Computed values

single MoS$_2$ sheet, one impact of a neutral 35 eV Ar atom, incident along the normal, aimed at a point 0.1 Å from the middle of the widest gap between the top atoms, on a line that passes 1.73 Å from S at the top and 1.87 Å from S at the top, slab at 0 K by r2SCAN molecular dynamics (remark: not checked against measurements; one trajectory, not a mean) => kinetic energy of the transmitted Ar 9.03 eV, share of its energy that the transmitted Ar keeps 25.8 %, exit angle of the transmitted Ar (from the normal) 4 degrees, scattering angle of the transmitted Ar (from its incident direction) 4 degrees